{"formula": "Cd₂GeAs₄", "sg": "#62", "xc": "r2SCAN", "computed bandgap energy [eV]": 0.39}
{"formula": "Rb₂LiPO₄", "sg": "#36", "case": "electron carriers", "xc": "r2SCAN + spin-orbit coupling", "(PF/τ)_max (300 K) [×10¹⁰ W/(m K² s)]": 2.9, "(PF/τ)_max (600 K) [×10¹⁰ W/(m K² s)]": 7.9, "(PF/τ)_max (900 K) [×10¹⁰ W/(m K² s)]": 14}
{"formula": "SrMn₂Sb₂ (strontium manganese antimonide)", "sg": "#164", "xc": "r2SCAN+rVV10", "vibrational free energy at 50 K [meV atom⁻¹]": 23, "vibrational free energy at 100 K [meV atom⁻¹]": 17, "vibrational free energy at 200 K [meV atom⁻¹]": -7, "vibrational free energy at 298 K [meV atom⁻¹]": -43, "vibrational free energy at 600 K [meV atom⁻¹]": -198, "vibrational free energy at 1000 K [meV atom⁻¹]": -463}
{"formula": "ThAu₂ intermetallic", "sg": "#191", "xc": "r2SCAN", "λ_ep": 0.39, "percentage of the electron-phonon coupling constant λ from the three lowest branches [%]": 42, "T_c [K]": 0.11, "T_c^aniso [K]": 0.13, "McMillan T_c [K]": 0.13, "Allen-Dynes superconducting critical temperature [K]": 0.13}